Calculations on NaLi2SbCl8 (space group P-1, #2) with r²SCAN+rVV10 yield an average Na Bader charge of 0.89 e, an average Li Bader charge of 0.91 e, an average Sb Bader charge of 2.34 e and an average Cl Bader charge of -0.63 e.

Calculations on Ba3TeO6 (space group Fm-3m) with r²SCAN yield an average Ba Bader charge of 1.60 e, an average Te Bader charge of 3.41 e and an average O Bader charge of -1.37 e.